Simulation summary

r2SCAN+rVV10 predicts that hexafluoroacetylacetone (enol) adsorbed on Ge(100)-(2×1), with one H on each dimer atom (coverage 0.78 per nm², intact) has a net Bader charge on the adsorbate of -0.08 e and a vacuum level shift on adsorption of -0.17 eV.
rev-vdW-DF2 gives SiCl adsorbed on the Si-terminated NiSi2(111) surface a net Bader charge on the adsorbate of -0.06 e, a work function change on adsorption (one adsorbate per 1.15 nm²) of 0.23 eV and a highest harmonic wavenumber of the adsorbate of 490 cm-1.